Crystal, Space group, Case, Functional, Result
AuCrO2, "R-3m, #166", cell parameters taken from AuNiO2, SevenNet-0 (machine-learned potential), lowest q = 0 optical phonon frequency ν_opt (minus sign if imaginary) 89.05 cm⁻¹
Ti3TaGa2N2, "P3m1, #156", -, DFT-PBEsol, lowest q = 0 optical phonon frequency ν_opt (minus sign if imaginary) 82.96 cm⁻¹
CaYPd2, P4/mmm, -, PET-OMat-S (machine-learned potential), lowest q = 0 optical phonon frequency ν_opt (minus sign if imaginary) 83.22 cm⁻¹
ZnCd2C3N6, "C2/m, #12", under biaxial strain of +2% in the (010) plane, r2SCAN+D3(BJ)-ATM, lowest q = 0 optical phonon frequency ν_opt (minus sign if imaginary) 83.56 cm⁻¹; direction-averaged optical dielectric constant 4.269; directionally averaged long-wavelength refractive index 2.066